{"formula": "NiIr8", "sg": "I4/mmm", "xc": "r2SCAN", "unscreened plasma frequency [eV]": 6.2, "root-mean-square Fermi velocity [×10⁶ m/s]": 0.44, "spin-summed density of states at the Fermi energy [per eV per atom]": 1.03, "EPC constant λ": 0.46, "transport electron-phonon coupling constant": 0.48, "phonon energy at 50% of the integrated transport EPC strength λtr [meV]": 18}
{"formula": "vanadium dioxide fluoride", "sg": "Pnma", "case": "holes", "xc": "r2SCAN + SOC", "Seebeck coefficient at 900 K and a carrier concentration of 1e+18 cm⁻³ [μV/K]": 817, "Seebeck coefficient at 900 K and a carrier concentration of 1e+19 cm⁻³ [μV/K]": 618, "Seebeck coefficient at 900 K and a carrier concentration of 1e+20 cm⁻³ [μV/K]": 420, "Seebeck coefficient at 900 K and a carrier concentration of 1e+21 cm⁻³ [μV/K]": 223}